DFT results

aqueous [Cu(NH₃)₂(H₂O)₄]³⁺ ion, six-coordinate octahedral, total spin 1 by B3LYP-D4/C-PCM with no outer waters → Cu–NH3 bond length 2.027 Å, minimum Cu–O(H2O) bond distance 2.012 Å, Cu–H2O bond length (max) 2.058 Å